[DFT (r2SCAN)] interstitial H in amorphous In-Si oxide (In:Si = 14:1), mean over O sites bonded to 3 In (remark: a learned potential made the glass; not checked against measurements): energy offset from the mean O site, q = +1 = -0.35 eV
[DFT (r2SCAN)] interstitial H in amorphous Sn-Zn oxide (Sn:Zn = 1:1), mean over O sites bonded to 1 Sn + 3 Zn (remark: a learned potential made the glass; not checked against measurements): energy offset from the mean O site, q = +1 = -0.07 eV